Task: estimate the transition-state theory on ωB97M-V//r2SCAN+rVV10 result for the reaction [C6H4N3]* + Ru(EtCp)2 → EtCp* + [C6H4N3]Ru(EtCp) (Ru(EtCp)2 = bis(ethylcyclopentadienyl)ruthenium) at a full inhibitor layer of benzotriazole (bound by benzotriazole + OH* → C6H4N3* + H2O; 2.1 per nm²), less one molecule per cell, on amorphous SiO2 with 4.1 OH/nm² (10 Pa gas pressure, 1.45 nm² cell) (remark: not checked against measurements; from a constrained structure, not a true saddle; one patch of a glass that a learned potential made; the reference layer relaxed to a lower form; the slab has a lower form; with estimated vibrations).
Answer: log10 of the rate constant of the reaction from the adsorbed state in s⁻¹ (250 °C) -12.0

Task: estimate the DFT-r2SCAN result for an O vacancy near the interfaces of Hf0.5Zr0.5O2 over SiO2 on Si(001) (0.1 Å into the amorphous Hf0.5Zr0.5O2 from interface 3, the second interface of SiO2 with Hf0.5Zr0.5O2, at a site bonded to 1 Si + 1 Zr) (remark: one site in one model; a metastable level in HSE06; a lower structure may be missing; the same calculation in HSE06 missed its lab check).
Answer: transition level above valence band of Si (+2/+1) 0.29 eV

Q: What does ωB97X-D3(BJ) give for gaseous CFBrI2 (name: bromofluorodiiodomethane)?
A: The zero-point energy is 0.245 eV, the lowest harmonic wavenumber is 110 cm-1 and the highest harmonic wavenumber is 1088 cm-1.

Task: estimate the rev-vdW-DF2 result for the reaction Rh(hfac)(CO)2(g) + 1/2 Al(CH3)3(g) → Rh(s) + 1/2 Al(hfac)(CH3)2(g) + 1/2 Hhfac(g) + 1/4 C2H4(g) + 2 CO(g) (Hhfac: hexafluoroacetylacetone (enol), hfac: hexafluoroacetylacetonate) (remark: this method missed its lab check, putting depositions too far uphill).
Answer: electronic reaction energy 0.45 eV, reaction free energy with each gas at 1 bar (200 °C) -0.80 eV, reaction free energy with each gas at 1 bar (300 °C) -1.04 eV and reaction free energy with each gas at 1 bar (400 °C) -1.28 eV